Computed values

CH3CH(CH3)OH_ad on the rhodium (111) facet already bearing Cp ligands at a surface density of 1.9 nm⁻², 1.57 nm² of surface per periodic cell
functional: optB88-vdW//rev-vdW-DF2
remark: the same calculation in rev-vdW-DF2 missed its lab check on clean surfaces; the clean surface's cell may differ in width
change in adsorption energy from the clean surface (positive if weaker): 0.09 eV

Ni(CH2CCH2)* on SiCl-precovered Ni-terminated δ-Ni2Si(100) (cell axes ordered b < a < c, 8.6 SiCl per nm²), 1.05 nm² of surface per periodic cell
functional: RPBE//rev-vdW-DF2
remark: the same calculation in rev-vdW-DF2 missed its lab check on clean surfaces; the layer has a lower arrangement that the search missed; it binds differently on the clean surface
change in adsorption energy from the clean surface (positive if weaker): 2.03 eV

CHOH adsorbed on Mo(110) precovered with 1.1 PhMe per nm², 1.75 nm² of surface per periodic cell
functional: r²SCAN+rVV10//rev-vdW-DF2
remark: the same calculation in rev-vdW-DF2 missed its lab check on clean surfaces; an adsorbed state may be short-lived; the clean surface's cell may differ in width
change in adsorption energy from the clean surface (positive if weaker): 0.11 eV

CO-precovered Ir(211) (4.4 CO per nm²) with adsorbed C2H4, 1.82 nm² of surface per periodic cell
functional: r²SCAN+rVV10//rev-vdW-DF2
remark: the same calculation in rev-vdW-DF2 missed its lab check on clean surfaces; the clean surface's cell may differ in width
change in adsorption energy from the clean surface (positive if weaker): 0.27 eV

SiH4 adsorbed on Si-terminated NbSi2(10-12) precovered with 5.2 I per nm², 1.53 nm² of surface per periodic cell
functional: r²SCAN+rVV10//rev-vdW-DF2
remark: the same calculation in rev-vdW-DF2 missed its lab check on clean surfaces; the layer rearranges into a higher form than its reference, and a lower one may exist; an adsorbed state may be short-lived
change in adsorption energy from the clean surface (positive if weaker): 0.54 eV

TaBr5 adsorbed on Si-terminated TaSi2(10-12) precovered with 13.8 H per nm², 1.53 nm² of surface per periodic cell
functional: optB88-vdW//rev-vdW-DF2
remark: the same calculation in rev-vdW-DF2 missed its lab check on clean surfaces; it may split as it lands; an adsorbed state may be short-lived; the clean surface was searched harder than the layer; it binds differently on the clean surface
change in adsorption energy from the clean surface (positive if weaker): 0.74 eV

AlH(CH3)2 adsorbed on Al/Ir-terminated IrAl(110) precovered with 2.9 CH2CHCH2 per nm², 1.02 nm² cell
functional: rev-vdW-DF2
remark: this method missed its lab check on clean surfaces; a bond is so stretched that an adsorbate may be little more than its pieces; it may split as it lands
change in adsorption energy from the clean surface (positive if weaker): 0.00 eV

Ru(acac)2(CO)2 adsorbed on Ru(0001) precovered with 5.7 NH per nm², 1.59 nm² cell, acac: acetylacetonate
functional: r²SCAN+rVV10//rev-vdW-DF2
remark: the same calculation in rev-vdW-DF2 missed its lab check on clean surfaces
change in adsorption energy from the clean surface (positive if weaker): 0.75 eV

Si2H6* on Ni/Si-terminated NiSi(111) with 1.9 EtCp/nm², 1.54 nm² of surface per periodic cell
functional: r²SCAN+rVV10//rev-vdW-DF2
remark: the same calculation in rev-vdW-DF2 missed its lab check on clean surfaces; an adsorbed state may be short-lived; the clean surface's cell may differ in width; it binds differently on the clean surface
change in adsorption energy from the clean surface (positive if weaker): 0.16 eV

AlH(CH3) adsorbed on Al-terminated RuAl(100) precovered with 13.0 F per nm², 1.07 nm² of surface per periodic cell
functional: optB88-vdW//rev-vdW-DF2
remark: the same calculation in rev-vdW-DF2 missed its lab check on clean surfaces; a bond is so stretched that an adsorbate may be little more than its pieces; the layer rearranges into a higher form than its reference, and a lower one may exist; it binds differently on the clean surface
change in adsorption energy from the clean surface (positive if weaker): -2.89 eV

TiBr4 adsorbed on Si-terminated C54-TiSi2(111) precovered with 5.9 I per nm², 1.36 nm² cell
functional: optB88-vdW//rev-vdW-DF2
remark: the same calculation in rev-vdW-DF2 missed its lab check on clean surfaces; an adsorbed state may be short-lived; the layer has a lower arrangement that the search missed; it binds differently on the clean surface
change in adsorption energy from the clean surface (positive if weaker): 0.30 eV

SiH2Cl2 adsorbate on the CoSi(100) slab with mixed Co–Si termination and a pre-existing adlayer of 4.3 PF3 units per nm², 1.17 nm² of surface per periodic cell
functional: RPBE//rev-vdW-DF2
remark: the same calculation in rev-vdW-DF2 missed its lab check on clean surfaces; an adsorbed state may be short-lived; it may split as it lands
change in adsorption energy from the clean surface (positive if weaker): 1.30 eV

Al(CH3)2 adsorbed on Al-terminated θ-CuAl2(001) precovered with 1.1 iPr-amd per nm², 1.83 nm² cell, iPr-amd: N,N'-diisopropylacetamidinate
functional: RPBE//rev-vdW-DF2
remark: the same calculation in rev-vdW-DF2 missed its lab check on clean surfaces; the clean surface's cell may differ in width
change in adsorption energy from the clean surface (positive if weaker): 0.21 eV

SiH3N(CH3)2 adsorbate on the Si-terminated (011) surface of IrSi (axis setting b < a < c) precovered with 5.1 F atoms per nm², 1.57 nm² of surface per periodic cell
functional: r²SCAN+rVV10//rev-vdW-DF2
remark: the same calculation in rev-vdW-DF2 missed its lab check on clean surfaces; it may split as it lands; a pose with a barely broken bond is lower; an adsorbed state may be short-lived
change in adsorption energy from the clean surface (positive if weaker): 0.46 eV

SiH3 adsorbed on Si-terminated MnP-type RhSi(011) (axes b < a < c) precovered with 4.4 PF3 per nm², 1.58 nm² cell
functional: r²SCAN+rVV10//rev-vdW-DF2
remark: the same calculation in rev-vdW-DF2 missed its lab check on clean surfaces; an adsorbed state may be short-lived
change in adsorption energy from the clean surface (positive if weaker): 0.65 eV

Co(tmeda) adsorbed on Al/Co-terminated CoAl(110) precovered with 5.5 AlCl per nm², 0.91 nm² cell, tmeda: tetramethylethylenediamine
functional: optB88-vdW//rev-vdW-DF2
remark: the same calculation in rev-vdW-DF2 missed its lab check on clean surfaces; an adsorbed state may be short-lived; it binds differently on the clean surface
change in adsorption energy from the clean surface (positive if weaker): 0.54 eV

SiH3SiH2SiH2 adsorbed on Ru/Si-terminated CsCl-type RuSi(110) precovered with 6.2 CO per nm², 0.97 nm² of surface per periodic cell
functional: rev-vdW-DF2
remark: this method missed its lab check on clean surfaces; an adsorbate has partly split
change in adsorption energy from the clean surface (positive if weaker): 2.10 eV

TaI5 on Al-terminated Al3Ta(110) with a preadsorbed C2H5 density of 5.0 × 10¹⁴ cm⁻², 1.4 nm² of surface per periodic cell
functional: r²SCAN+rVV10//rev-vdW-DF2
remark: the same calculation in rev-vdW-DF2 missed its lab check on clean surfaces; an adsorbed state may be short-lived; it binds differently on the clean surface
change in adsorption energy from the clean surface (positive if weaker): 2.17 eV

SiH2I2 adsorbed on Si-terminated Mo3Si(110) precovered with 14.8 F per nm², 1.35 nm² of surface per periodic cell
functional: optB88-vdW//rev-vdW-DF2
remark: the same calculation in rev-vdW-DF2 missed its lab check on clean surfaces; the surface itself rearranges; the layer rearranges into a lower form than its reference; an adsorbed state may be short-lived; it may split as it lands; may include a further rebuilding of the surface; it binds differently on the clean surface
change in adsorption energy from the clean surface (positive if weaker): 1.20 eV

atomic H adsorbed on Al/Sc-terminated Al3Sc(111) precovered with 2.5 (MeCp) per nm², 2.03 nm² of surface per periodic cell
functional: optB88-vdW//rev-vdW-DF2
remark: the same calculation in rev-vdW-DF2 missed its lab check on clean surfaces; the surface itself rearranges; may include a further rebuilding of the surface; the clean surface's cell may differ in width
change in adsorption energy from the clean surface (positive if weaker): 0.09 eV